DFT results

Q: What does r2SCAN ΔSCF on r2SCAN+rVV10 geometries give for a surface Mo atom (bonded to H and 10 Mo; level with the adsorbate-free surface's top heavy atom; one of 3 alike) beside the adsorbed product of the step OMe* → H2C=O* + H* (earlier: OMe is adsorbed alone) on bare Mo(110) slab (coverage = 0.89/nm2) (remark: the product may have lower forms)?
A: The core-level Mo 3d5/2 binding energy (from the Fermi level, calibrated to one measured line) is 227.73 eV, the core-level Mo 3d5/2 binding-energy shift (relative to the substrate's own line) is -0.17 eV, the initial-state part of the Mo 3d5/2 shift (relative to the substrate's own line) is -0.03 eV and the final-state (screening) part of the Mo 3d5/2 shift (relative to the substrate's own line) is -0.14 eV.